DFT results

optB88-vdW//rev-vdW-DF2 predicts that Al(CH3CH(CH2)CH3)I adsorbed on Al-terminated θ-CuAl2(001) (remark: the same calculation in rev-vdW-DF2 missed its lab check) has a formation energy (reference phases: Al(s), CH4(g), HI(g), H2(g)) of 0.01 eV.
r2SCAN+rVV10 gives wurtzite AlN with Mg on 8.33% of the cation sites and Sn on 8.33% of the cation sites (stress-free, one quasi-random Al40Mg4Sn4N48 cell) an average Bader charge of Al of 2.50 e, an average Bader charge of Mg of 1.69 e, an average Bader charge of Sn of 2.04 e and an average Bader charge of N of -2.39 e.
r2SCAN+rVV10 predicts that an S atom (in CH3S; bonded to C, and to Zr of the surface; accepting an H bond from O) of reacted MeSH (split into CH3S (on Zr) and H (on O)) on hydroxylated monoclinic ZrO2(-111), with 4.5 bridging OH per nm² (coverage 0.75 per nm²) (remark: other products may be lower) has a d_S-C of 1.82 Å, a distance from adsorbate S to the bonded surface Zr atom of 2.63 Å, an accepted H-bond length (H···acceptor, O donor) of 1.94 Å and a Δz above the uppermost heavy atom of the adsorbate-free surface of 1.4 Å.
r2SCAN+rVV10 gives Mo(CO)6 adsorbed on a full inhibitor layer of 1,3-dimethylimidazol-2-ylidene (bound by IMe → IMe*; 0.9 per nm²) on amorphous Al2O3 with 7.2 OH per nm² (1.11 nm² cell) (remark: one patch of a glass that a learned potential made; the slab has a lower form) a closest O···H contact, O of the molecule to H of the surface of 2.04 Å, a height of the precursor Mo atom above the topmost heavy atom of the undisturbed layer of -0.5 Å and a Q_Bader(adsorbate) of -0.05 e.
optB88-vdW//rev-vdW-DF2 gives O adatom on the Ir(111) surface with an initial O areal density of 9.7 nm⁻² (lateral cell area: 1.03 nm²) (remark: the same calculation in rev-vdW-DF2 missed its lab check on clean surfaces; the search may have missed a lower arrangement of the layer) a formation energy w.r.t. H2O(g) + H2(g) of 1.60 eV and a ΔE_ads relative to the clean surface (positive = weaker adsorption) of 1.20 eV.
r2SCAN+rVV10 gives HfCp(NMe2)3 adsorbed on bare α-MoO3(010) (coverage 0.77 per nm², intact) (remark: the gap nearly closes, so it's sensitive to the cell and method) a deformation energy of the surface of 0.55 eV, a deformation energy of the adsorbate of 1.81 eV, an interaction term of the adsorption energy, with adsorbate and surface in their deformed geometries of -3.77 eV and a non-local van der Waals contribution to the adsorption energy of -0.77 eV.
DFT-LDA predicts that polar orthorhombic (Pca21) Hf0.75Zr0.25O2 with uncompensated vacancies on 6.25% of the O sites (stress-free, one quasi-random Hf24Zr8O60 cell, single domain, axis 1 the long one and 3 along the polarization as counted from fluorite) (remark: not checked against measurements) has a d33 piezoelectric coefficient of -5.4 pm/V, a d31 piezoelectric coefficient of 0.3 pm/V, a d32 piezoelectric coefficient of -1.8 pm/V, a d15 piezoelectric coefficient of -0.4 pm/V, a d24 piezoelectric coefficient of 7.9 pm/V and an effective d33,f of a film clamped by its substrate, along c of -5.99 pm/V.
ωB97M-V//ωB97X-D3(BJ) predicts that the gas-phase silylation Ir(MeCp)(cod) + SiH4 → Ir(SiH3)(cod) + MeCpH (MeCpH: 1-methylcyclopentadiene, cod: 1,5-cyclooctadiene) has a κ_Eck at 100 °C for the highest-lying TS of 1, a κ_Eck at 200 °C for the highest-lying TS of 1, a κ_Eck at 300 °C for the highest-lying TS of 1 and a κ_Eck at 400 °C for the highest-lying TS of 1.
r2SCAN+rVV10 predicts that toluene adsorbed on bare Cu(111) (non-dissociative adsorption, θ = 1.14 nm⁻²) has a net Bader charge of the adsorbate of 0.01 e and an adsorbate-induced work function change of -1.07 eV.
harmonic transition-state theory on RPBE//rev-vdW-DF2 predicts that SiHN(CH3)2(ads) → SiN(CH3)2(ads) + H(ads) on TiSi(210) (Si termination, b < c < a setting) has a log10 of the forward rate constant in s⁻¹ at 200 °C of 7.3, a log10 of the forward rate constant in s⁻¹ at 300 °C of 8.4, a log10 of the forward rate constant in s⁻¹ at 400 °C of 9.1 and a log₁₀(k_−1/s⁻¹), reverse step, per site with θ = 1 for each reacting adsorbate, T = 300 °C of 10.5.
PBEsol on r2SCAN+rVV10 geometries predicts that ferroelectric t-BaTiO3(001) (P4mm) between (001)-oriented chromium plates with no voltage across them (16 cation planes thick, ending in TiO2 below and BaO above, bcc Cr strained to fit the film, single domain, polarized away from the top interface, reached by spontaneous reversal from the opposite polarity) (remark: not checked against measurements; carriers spilled into the film in r2SCAN+rVV10, so barriers and fields reflect a pinned band edge, not the interface) has a through-thickness electric field in the film (positive along P, negative against it) of 1.7 MV/cm.
r2SCAN on r2SCAN+rVV10 geometries gives a Cl atom (in C2H6ClSi; bonded to Si, and to Ga of the surface) of reacted SiMe3Cl (split into C2H6ClSi (on Ga and N) and CH3 (on Ga)) on bare GaN(10-10) (coverage 1.01 per nm²) (remark: other products may be lower) a net Bader charge of the chlorine atom in the ground state of -0.72 e, a Cl Bader charge (core-hole state, incl. hole charge) of -0.01 e and an adsorbate's uptake of Bader electrons in response to core ionisation (overstates the charge transfer) of 0.21.